Calculated properties

| crystal | space group | case | method | result |
|---|---|---|---|---|
| tetragonal Cr8N(100) surface | No. 136 | 12.4 Å thick layer | HSE | density of states within about 0.2 eV of the Fermi level 0.576 states/eV per atom |
| PdPt3Hf2 | - | film with its surfaces parallel to the (110) planes, approx. thickness 7 Å, Rh instead of the outermost Pd | r²SCAN | density of states within about 0.2 eV of the Fermi level 0.695 states/eV per atom |
| tetragonal AuNi(001) surface | No. 129 | 6.9 Å thick layer | optPBE-vdW | density of states within about 0.2 eV of the Fermi level 1.111 states/eV per atom; spin polarisation near the Fermi level -66.03 %; largest spin moment on one atom 0.557 μB |
| Sr3AuIn3Ge2 | P-62m | (10-10) surface, 19.6 Å film | r²SCAN | density of states within about 0.2 eV of the Fermi level 0.320 states/eV per atom |